Calculated properties

| Crystal | Symmetry | Case | Functional | Remark | Result |
|---|---|---|---|---|---|
| unsupported 6-cation-layer HfO2 (-111) slab cleaved from the monoclinic P21/c phase | - | yttrium doping in the second cation plane, 2 Y in place of Hf plus 1 O vacancy per 44 Å², bare surfaces | LDA on r2SCAN+rVV10 geometries | the same calculation in r2SCAN+rVV10 missed its lab check; includes a move of the O vacancy to the surface | segregation energy from the film's middle (negative if favorable) -0.572 eV per Y |
| gas-phase oxidative addition of GeH4 to Ru(CO)3 to form RuH(GeH3)(CO)3 | - | - | transition-state theory with Eckart tunneling on CCSD(T)//ωB97X-D3(BJ) | the same calculation in ωB97M-V missed its lab check on rates; in ωB97M-V at 300 °C it's limited by collisions, so only an upper bound; overstated, as the saddle lies below the reactants; may be far slower at low pressure; its basis overbinds saddles with such heavy atoms, so the barrier is probably too low | log10 of the rate constant in cm³ molecule⁻¹ s⁻¹ (100 °C, high-pressure limit) -9.5; log10 of the rate constant in cm³ molecule⁻¹ s⁻¹ (200 °C, high-pressure limit) -9.5; log10 of the rate constant in cm³ molecule⁻¹ s⁻¹ (300 °C, high-pressure limit) -9.4; log10 of the rate constant in cm³ molecule⁻¹ s⁻¹ (400 °C, high-pressure limit) -9.4 |
| near-interface hydrogen interstitial in a-Al2O3/ML-MoS2 | - | ML MoS2, d = 0.4 Å from interface 1, coordinated by 1 O for q = +1 and by 1 S for q = -1 | HSE06+D3(BJ) | one site in one model; a metastable level; includes a wider rearrangement of the stack; this method missed its lab check | transition level above valence band of monolayer MoS2 (0/-1) 1.87 eV; transition level below conduction band of monolayer MoS2 (0/-1) 0.25 eV; transition level above valence band of amorphous Al2O3 (0/-1) 2.40 eV; transition level below conduction band of amorphous Al2O3 (0/-1) 3.03 eV |
| clean GaAs(110) surface | - | reaction GeH4(g) → GeH3* + H* (dissociative adsorption; GeH3 goes to the Ga atom and H to the As atom) at two bonded surface atoms (bare Ga and bare As), 1.35 nm² surface cell | r2SCAN+rVV10 | - | Bader charge of the reacting As atom at the transition state -0.53 e; Bader charge of the reacting Ga atom at the transition state 0.68 e; Bader charge of the reacting Ge atom at the transition state 0.94 e; Bader charge of the reacting H atom at the transition state -0.21 e |
| clean alpha-Al2O3 (1-102) | - | etch step *Al + *OH + HF(g) → *Al-F + H2O(g) (HF turning OH into H2O; once the site has reacted with 1 HF), 1.22 nm² surface cell | r2SCAN+rVV10 | charges from the smooth valence density | Bader charge of the reacting O atom at the transition state -1.46 e; Bader charge of the reacting F atom at the transition state -0.81 e; Bader charge of the reacting H atom at the transition state 0.72 e |
| amorphous indium-gallium oxide (1:2 In:Ga) | - | O atom (of a hydroxyl; neighbours Ga at 2.08 Å (which has 5 O), Ga at 2.13 Å (5 O), In at 2.20 Å (6 O); H at 1.000 Å; 1.0 Å from the defect) at interstitial H (charge +1; as a hydroxyl; nearest metals In at 2.5 Å, In at 2.5 Å, In at 2.7 Å, Ga at 2.7 Å and Ga at 2.7 Å), 1 eV broadening, energies calibrated against the measured ZnO peak | LAK with a full core hole on r2SCAN geometries | such values missed their lab check; a learned potential made the glass | onset of the O K-edge absorption (where the cross-section reaches 0.25 Mb) 533.68 eV; centroid of the O K-edge absorption (over 528 to 548 eV) 539.90 eV; peak energy of the O K-edge absorption (1st of 2 peaks) 535.1 eV; peak energy of the O K-edge absorption (2nd of 2 peaks) 540.6 eV |
| bare Pt(111) | - | ordered monolayer of the phosphonic acid C18H39O3P (R-PO(OH)2 → RPO3H* + ½ H2, R = octadecyl), 4.28 molecules per nm², 2 per cell | rev-vdW-DF2 | not checked against measurements | reaction energy per molecule (from the uncoated surface and the gas, negative if favourable) -2.21 eV; reaction energy per area (from the uncoated surface and the gas, negative if favourable) -9.5 eV/nm²; work function of the uncoated surface 5.98 eV |
| rutile TiO2 with 1 Y for Ti and 1 Sb for Ti in 16 formula units | - | lowest arrangement found, stress-free, space group Cm, the ideal rutile cell's axes a ≤ b, single domain at 0 K and fixed strain | LDA | the same calculation in r2SCAN+rVV10 missed its lab check; the rutile cell can't hold a distortion that may lower it; a very soft mode makes the permittivity uncertain along one axis; functionals disagree on how polar it is; the cell is polar, so this may be a frozen ferroelectric's response; undoped rutile TiO2 comes out much too soft | mean static permittivity 520; static permittivity along a 487; static permittivity along b 487; static permittivity along c 580 |
| amorphous In-Ga-Zn oxide (In:Ga:Zn = 3:2:1) | - | O atom (bonded to 2 In and 1 Ga; 3.34 Å from the defect) at interstitial H (charge -1; as H on metal; nearest metals Zn at 1.7 Å, In at 2.0 Å, Ga at 3.0 Å, In at 3.3 Å and Zn at 3.4 Å) | r2SCAN | such values missed their lab check; a learned potential made the glass; usually not the lowest form at this charge; includes a lasting rearrangement of the glass | quadrupole coupling C_Q of ¹⁷O 6.08 MHz; field-gradient asymmetry η 0.28 |
| single Ti adatom at a type-A step edge (square microfacet) of Mg(0001) | - | - | transition-state theory on r2SCAN+rVV10 | this method missed its lab check on barriers; the search for paths was incomplete; the adatom is metastable, as it's lower once it enters or rearranges the surface; a saddle lies slightly off the traced path; only a scale, as the barrier is under 3 kT | rate per path of hopping on the terrace (250 °C) 1.9e+11 s⁻¹; rate per path of hopping on the terrace (400 °C) 3.2e+11 s⁻¹ |
| Os2Al3 | I4/mmm | free-standing 3.09 nm thick (101) film, 51 atomic layers, both faces Al-terminated and cut 0.59 Å above the next Al layer, 300 K, current along [010], by projection on atomic spheres | r2SCAN | magnetic here, unlike the bulk, perhaps spuriously; functionals differ widely on its moments | share of the ballistic conductance (layer 25 from the top, Al) 0.4 %; share of the ballistic conductance (layer 26 from the top, Al) 0.2 %; share of the ballistic conductance (layer 27 from the top, Al) 0.4 %; share of the ballistic conductance (layer 28 from the top, Os) 4.8 %; share of the ballistic conductance (layer 29 from the top, Os) 5.0 %; share of the ballistic conductance (layer 30 from the top, Al) 0.4 % |
| diamond-cubic Ge | Fd-3m | C on Ge's site next to a vacancy of Ge, at the measured lattice, charge -1, spin 1/2, about Cs symmetry, nucleus: Ge with 4 Ge at 2.44 to 2.46 Å, 5.8 Å from the atom with the most spin, mean of 2 alike | DD-PBE0 on HSE06 geometries | sensitive to the k-mesh; the isotropic part lacks core polarization | isotropic ⁷³Ge hyperfine coupling a -2.19 MHz; axial ⁷³Ge hyperfine coupling b (A∥ = a + 2b) -0.99 MHz |
| wurtzite GaN | P63mc | S on N's site next to a vacancy of Ga, charge -2, Cs symmetry, local vibrational mode: the 3rd highest of 4, in a phonon gap | r2SCAN | - | angle of the motion from the c axis (for the defect's S) 90 degrees |
| Ga3AlP4 | P-43m | K on Ga's site, an ordered alloy | HSE06 | a further charge may be stable | highest stable charge 1 e; lowest stable charge -2 e |
| bare β-Si3N4(0001) | - | B atom (bonded to 4 H and B; 2.9 Å above the adsorbate-free surface's top heavy atom) of intact adsorbed B2H6, coverage 0.67 per nm² | r2SCAN ΔSCF on r2SCAN+rVV10 geometries | its lab check passed, but had no case like this; the surface is metastable, as it has a lower form; at best metastable, as a reacted form is lower | core-level B 1s binding energy (from the vacuum level of the adsorbate-free surface, calibrated to one measured line) 196.07 eV |
| Nb4N3 | I4/mmm, No. 139 | O at a vacancy trap on the Nb sublattice, the lowest of the inequivalent Nb sites, O next to 5 Nb, host N displaced off the lattice sites | r2SCAN | - | vibrational energy ħω of O in the fixed host (lowest of three modes) 49 meV; vibrational energy ħω of O in the fixed host (middle of three modes) 49 meV; vibrational energy ħω of O in the fixed host (highest of three modes) 49 meV |
| AlN(0001) surface with three F atoms per four surface Al atoms | - | surface Al atom (bonded to 3 N, and to F of the adsorbate; 1.8 Å below the adsorbate-free surface's top heavy atom; one of 2 alike) beside intact adsorbed WF6, at a coverage of 1.00/nm² | r2SCAN ΔSCF on r2SCAN+rVV10 geometries | its lab check passed, but had no case like this; the slab has an unscreened polarization field; the slab's own field lowers the top's lines by roughly 0.55 eV against the substrate's; a bond of the surface opens | core-level Al 2p3/2 binding-energy shift (relative to the substrate's own line) 0.50 eV; initial-state part of the Al 2p3/2 shift (relative to the substrate's own line) 0.22 eV |
| a single Pd adatom at a B step (with a triangular microfacet) of Al(111) | - | - | transition-state theory on RPBE with r2SCAN+rVV10's prefactor | the same calculation in r2SCAN+rVV10 missed its lab check on barriers; the adatom is metastable, as it's lower once it enters or rearranges the surface; only a scale, as the barrier is under 3 kT | rate per path of hopping on the terrace (25 °C) 2.5e+11 s⁻¹; rate per path of hopping on the terrace (100 °C) 3.7e+11 s⁻¹; rate per path of hopping on the terrace (250 °C) 5.9e+11 s⁻¹; rate per path of hopping on the terrace (400 °C) 7.6e+11 s⁻¹ |
| LiF (100) | - | ligand transfer F* + SiBr(CH3)3 → Br* + SiF(CH3)3, which hands Br to a top Li atom (originally bonded to 5 F), 1.18 nm² surface cell | r2SCAN+rVV10 | - | Br-Li distance at the transition state (a bond that the reaction forms) 2.49 Å; Si-F distance at the transition state (a bond that the reaction forms) 1.90 Å; Si-Br distance at the transition state (a bond that the reaction breaks) 2.57 Å; F-Li distance at the transition state (a bond that the reaction breaks) 2.43 Å; lower bound on the transition state's imaginary frequency 100 cm-1 |
| amorphous InGaZnO4 with 6.9 OH per nm² | - | band of the N-H stretch of hydrogen-bonded NH bonded to C and Si (one mode per cell) at the reacting site before the step O-H* + O-SiH2(NHtBu)* → (O)2SiH2* + tBuNH2 (earlier: SiH2(NHtBu)2 binds at O-H and loses NHtBu as tBuNH2), 1.2 nm² cell | r2SCAN+rVV10 | such values missed their lab check in r2SCAN+rVV10; one small patch, and a learned potential made the glass | harmonic wavenumber 3323 cm-1; harmonic wavenumber with D in place of H 2429 cm-1 |
| amorphous oxide with a metal composition of In:Ga:Zn = 1:4:1 | - | In atom (bonded to 6 O; 3.88 Å from the defect) at an O vacancy holding one H (charge -1; as H on metal; the missing O was bonded to 3 Ga; nearest metals Ga at 1.7 Å, Ga at 1.7 Å, Ga at 1.7 Å, Ga at 3.5 Å and Ga at 3.7 Å) | r2SCAN | not checked against measurements; a learned potential made the glass; metals trap two of the electrons, and in HSE06 such forms are almost never as stable as charge +1; without the cell's charged background, about 0.2 eV higher per unit of positive charge; with the core hole its sign may differ | initial-state In 1s binding-energy shift (relative to its element's mean in the defect-free film) -0.58 eV; initial-state In 1s binding-energy shift (relative to the same atom without the defect) -0.05 eV |
| gaseous YCl3(thf) | - | name: trichloro(tetrahydrofuran)yttrium | binary-encounter-Bethe (BEB) theory on Hartree-Fock orbitals with an ωB97M-V threshold | not checked against measurements | total electron-impact ionization cross section at 12 eV 0.217 Å²; total electron-impact ionization cross section at 15 eV 2.92 Å²; total electron-impact ionization cross section at 20 eV 8.18 Å²; total electron-impact ionization cross section at 30 eV 15.6 Å²; total electron-impact ionization cross section at 50 eV 22.0 Å²; total electron-impact ionization cross section at 70 eV 23.5 Å² |
| 2H-WS2 (P63/mmc) with Mo on 4.17% of the W sites (7.7×10²⁰ cm⁻³) | - | bulk layered crystal, periodic array of neutral dopants, at the undoped r2SCAN+rVV10 lattice, no spin-orbit coupling | r2SCAN on r2SCAN+rVV10 geometries | not checked against measurements | dopant scattering potential for electrons (rms matrix element times cell volume, between states 0.66 Å⁻¹ apart and 0.00 eV from the band edge) 10 eV Å³ |
| 4H-silicon carbide | - | Be_{C} center, 4H polytype, charge -1, spin 1/2, on the quasi-cubic site of C, about Cs symmetry, nucleus: Si with 3 C at 1.90 to 1.91 Å and 1 Be at 1.97 Å, 1.97 Å from the atom with the most spin, mean of 2 alike | r2SCAN on HSE06 geometries | - | net spin on the atom (in its Voronoi cell) 0.003 electrons |